{"formula": "wurtzite ZnO", "case": "K in an interstitial position", "xc": "DFT-HSE06", "nearest-neighbor K-O distance (charge state +1) [Å]": 2.25}
{"formula": "HfO2", "sg": "Pca2_1", "case": "K-on-Hf substitution", "xc": "DFT-r2SCAN", "remark": "this charge state isn't settled", "nearest-neighbor K-O distance (charge state +3) [Å]": 2.36, "K displacement from the ideal lattice site, charge state +3 [Å]": 0.52, "nearest-neighbor K-O distance (charge state -1) [Å]": 2.40, "K displacement from the ideal lattice site, charge state -1 [Å]": 0.44, "nearest-neighbor K-O distance (charge state -2) [Å]": 2.29, "K displacement from the ideal lattice site, charge state -2 [Å]": 0.17}
{"formula": "Aurivillius-phase SrBi2Ta2O9", "sg": "Cmc2_1", "case": "K-on-Bi substitution", "xc": "DD-RSH-CAM", "remark": "this charge state isn't settled", "nearest-neighbor K-O distance (charge state +4) [Å]": 2.64, "K displacement from the ideal lattice site, charge state +4 [Å]": 0.75, "nearest-neighbor K-O distance (charge state +3) [Å]": 2.59, "K displacement from the ideal lattice site, charge state +3 [Å]": 1.02, "nearest-neighbor K-O distance (charge state +2) [Å]": 2.64, "K displacement from the ideal lattice site, charge state +2 [Å]": 1.20}
{"formula": "polar orthorhombic ZrO2", "case": "K-on-Zr substitution", "xc": "DD-RSH-CAM", "remark": "this charge state isn't settled", "nearest-neighbor K-O distance (charge state +3) [Å]": 2.41, "K displacement from the ideal lattice site, charge state +3 [Å]": 0.62, "nearest-neighbor K-O distance (charge state 0) [Å]": 2.41, "K displacement from the ideal lattice site, charge state 0 [Å]": 0.39, "nearest-neighbor K-O distance (charge state -1) [Å]": 2.41, "K displacement from the ideal lattice site, charge state -1 [Å]": 0.36}
{"formula": "ZnInGaO4", "sg": "R3m", "case": "K on In's site", "xc": "DD-RSH-CAM", "nearest-neighbor K-O distance (charge state 0) [Å]": 2.38, "K displacement from the ideal lattice site, charge state 0 [Å]": 0.25, "nearest-neighbor K-O distance (charge state -1) [Å]": 2.47, "K displacement from the ideal lattice site, charge state -1 [Å]": 0.17, "nearest-neighbor K-O distance (charge state -2) [Å]": 2.48, "K displacement from the ideal lattice site, charge state -2 [Å]": 0.06}
{"formula": "bixbyite In2O3", "case": "K in an interstitial position", "xc": "DFT-HSE06", "nearest-neighbor K-O distance (charge state +1) [Å]": 2.41}